Task: estimate the r²SCAN+SOC result for a neutral Al-on-Ga antisite in Pd4GaAl3 (R3) (32-atom cell).
Answer: density of electronic states g(E) within roughly 0.4 eV on either side of the Fermi level 0.261 states/eV per atom

Task: estimate the HSE12s result for palladium substituting for nickel in Ni3Ga7 (Im-3m) (1-in-12 replacement).
Answer: density of electronic states g(E) within roughly 0.4 eV on either side of the Fermi level 0.188 states/eV per atom

Task: estimate the SOGGA result for a neutral zirconium-site vacancy in ZrCrGe (P31m) (27-atom simulation cell).
Answer: density of electronic states g(E) within roughly 0.4 eV on either side of the Fermi level 0.769 states/eV per atom, spin polarisation in the vicinity of the Fermi level -5.57 %, total magnetization of the cell 18.02 Bohr magnetons and maximum spin magnetic moment on a single atom 2.368 Bohr magnetons

Q: What does r²SCAN+SOC give for tungsten substituting for protactinium in protactinium diphosphide (P4/nmm) (1-in-8 replacement)?
A: The density of electronic states g(E) within roughly 0.4 eV on either side of the Fermi level is 0.775 states/eV per atom.

Q: What does optPBE-vdW give for niobium substituting for zirconium in YZr2Zn9 (C2/m) (1-in-6 replacement)?
A: The density of electronic states g(E) within roughly 0.4 eV on either side of the Fermi level is 0.664 states/eV per atom.

Task: estimate the MVS result for a neutral arsenic-on-indium antisite defect (site 1 of 4) in In4GaAsSb4 (R3m) (30-atom simulation cell).
Answer: density of electronic states g(E) within roughly 0.4 eV on either side of the Fermi level 0.081 states/eV per atom

Task: estimate the DFT-r2SCAN result for Mn2PtNi3 (P2/m).
Answer: density of electronic states g(E) within roughly 0.4 eV on either side of the Fermi level 0.702 states/eV per atom, spin polarisation in the vicinity of the Fermi level -14.91 % and maximum spin magnetic moment on a single atom 3.776 Bohr magnetons

Q: What does HSE12 give for In substituting for Si (next to 1 Si, 5 Ti and 3 Zr) in Zr2Ti3Si4 (P21/c) (1 in 16)?
A: The density of electronic states g(E) within roughly 0.4 eV on either side of the Fermi level is 0.421 states/eV per atom.

Q: What does OFR2 give for Y3Ru2In (P4/mmm)?
A: The density of electronic states g(E) within roughly 0.4 eV on either side of the Fermi level is 0.538 states/eV per atom.

Q: What does vdW-DF-C09 give for gallium substituting for silicon in ZrCoSi (Pnma) (1-in-8 replacement)?
A: The density of electronic states g(E) within roughly 0.4 eV on either side of the Fermi level is 0.712 states/eV per atom.

Q: What does LDA+SOC give for mercury substituting for silver in Cr2AgS4 (I41/amd) (1-in-4 replacement)?
A: The density of electronic states g(E) within roughly 0.4 eV on either side of the Fermi level is 0.435 states/eV per atom, the total magnetization of the cell is 21.02 Bohr magnetons, the maximum spin magnetic moment on a single atom is 2.681 Bohr magnetons and the magnitude of the largest atomic orbital magnetic moment is 0.026 Bohr magnetons.

Task: estimate the DFT-r2SCAN result for a neutral Pd-on-Ge antisite (next to 3 Nb and 6 Pd) in NbPdGe (P-62m) (27-atom cell).
Answer: density of electronic states g(E) within roughly 0.4 eV on either side of the Fermi level 0.628 states/eV per atom

Task: estimate the DFT-r2SCAN result for gold substituting for palladium (site 1 of 2) in D022 VPd3 (I4/mmm) (1-in-24 replacement).
Answer: density of electronic states g(E) within roughly 0.4 eV on either side of the Fermi level 0.811 states/eV per atom, spin polarisation in the vicinity of the Fermi level 40.41 % and maximum spin magnetic moment on a single atom 1.346 Bohr magnetons

Q: What does DFT-HSE06 give for a neutral N vacancy (site 1 of 6) in TiTa3W2N6 (P3m1) (48-atom cell)?
A: The density of electronic states g(E) within roughly 0.4 eV on either side of the Fermi level is 0.248 states/eV per atom, the spin polarisation in the vicinity of the Fermi level is -14.11 %, the total magnetization of the cell is 1.322 Bohr magnetons and the maximum spin magnetic moment on a single atom is 0.195 Bohr magnetons.

Q: What does rVV10 give for bismuth substituting for hafnium in HfZrTiTe6 (P3m1) (1-in-4 replacement)?
A: The density of electronic states g(E) within roughly 0.4 eV on either side of the Fermi level is 0.449 states/eV per atom.

Q: What does TM give for In3Te2SeS (P-1)?
A: The density of electronic states g(E) within roughly 0.4 eV on either side of the Fermi level is 0.241 states/eV per atom.

Q: What does DFT-HSE06 give for Co4BC (Fdd2)?
A: The density of electronic states g(E) within roughly 0.4 eV on either side of the Fermi level is 0.464 states/eV per atom.

Q: What does BEEF-vdW give for rhodium substituting for cobalt in Hf2Ir2Co2InAl (P-4m2) (1-in-8 replacement)?
A: The density of electronic states g(E) within roughly 0.4 eV on either side of the Fermi level is 0.390 states/eV per atom, the spin polarisation in the vicinity of the Fermi level is 39.60 %, the total magnetization of the cell is 8.011 Bohr magnetons and the maximum spin magnetic moment on a single atom is 1.220 Bohr magnetons.

Q: What does WC give for gold substituting for magnesium (4-fold site) in MgV2O4 (R3m) (1-in-4 replacement)?
A: The density of electronic states g(E) within roughly 0.4 eV on either side of the Fermi level is 0.543 states/eV per atom, the spin polarisation in the vicinity of the Fermi level is 93.12 %, the total magnetization of the cell is 15 Bohr magnetons and the maximum spin magnetic moment on a single atom is 1.965 Bohr magnetons.

Task: estimate the DFT-HSE06 result for chromium substituting for vanadium in V2Ir9Zn (P4/mmm) (1-in-8 replacement).
Answer: density of electronic states g(E) within roughly 0.4 eV on either side of the Fermi level 0.532 states/eV per atom

Q: What does DFT-r2SCAN give for Hf3Ir (Pm-3n)?
A: The density of electronic states g(E) within roughly 0.4 eV on either side of the Fermi level is 1.031 states/eV per atom.

Task: estimate the DFT-PBEsol result for lithium substituting for nickel (site 3 of 3) in Fe4Pt2Pd5Ni5 (Cm) (10% Li substitution).
Answer: density of electronic states g(E) within roughly 0.4 eV on either side of the Fermi level 0.913 states/eV per atom, spin polarisation in the vicinity of the Fermi level -56.55 %, total magnetization of the cell 36.06 Bohr magnetons and maximum spin magnetic moment on a single atom 3.169 Bohr magnetons

Q: What does WC give for Ga4AlPSb4 (Cm)?
A: The density of electronic states g(E) within roughly 0.4 eV on either side of the Fermi level is 0.050 states/eV per atom.

Q: What does r²SCAN-L give for TiNbWAl (F-43m)?
A: The density of electronic states g(E) within roughly 0.4 eV on either side of the Fermi level is 0.606 states/eV per atom.